First-principles data

crystal & space group & system & theory & remark & result \\
\hline
La4Mg3 & Cmmm & neutral v_Mg center (site 2 of 2), periodic cell with 28 atoms & DFT (PBEsol) & - & near-Fermi-level density of states (DOS, window half-width ≈ 0.4 eV) 1.388 states/eV per atom \\
Ir2PuSi2 & P4/nmm & - & r2SCAN meta-GGA & not the ground state & near-Fermi-level density of states (DOS, window half-width ≈ 0.4 eV) 0.847 states/eV per atom; spin polarization near the Fermi level 48.21 %; largest single-site spin moment (m_max) 4.908 Bohr magnetons \\
MgSnZn & Cmc2_1 & In_Zn center, 1 of 8 replaced & DFT (PBEsol) & doubtful: it relaxed to a cell whose proportions differ from the given one's by over 8% & near-Fermi-level density of states (DOS, window half-width ≈ 0.4 eV) 0.302 states/eV per atom \\
Ag3Al2Co3 & Pm & - & DFT (PBEsol) & - & near-Fermi-level density of states (DOS, window half-width ≈ 0.4 eV) 0.863 states/eV per atom; spin polarization near the Fermi level -54.06 %; largest single-site spin moment (m_max) 1.622 Bohr magnetons \\
CuInSc & P6_3/mmc & neutral v_In center, periodic cell with 36 atoms & HSE06 hybrid DFT & - & near-Fermi-level density of states (DOS, window half-width ≈ 0.4 eV) 0.433 states/eV per atom \\
InNbTa & I4mm & - & r2SCAN+SOC & - & near-Fermi-level density of states (DOS, window half-width ≈ 0.4 eV) 0.746 states/eV per atom \\
Ba2CuO4Zn & P4/mmm & Al_Cu center, 1 of 4 replaced & r2SCAN meta-GGA & - & near-Fermi-level density of states (DOS, window half-width ≈ 0.4 eV) 0.139 states/eV per atom \\
HfNi4Au & F-43m & Co substituting for Ni, 1 in 16 & HSE03 & - & near-Fermi-level density of states (DOS, window half-width ≈ 0.4 eV) 0.419 states/eV per atom; spin polarization near the Fermi level -10.81 %; total spin magnetic moment of the cell 6.936 Bohr magnetons; largest single-site spin moment (m_max) 2.027 Bohr magnetons \\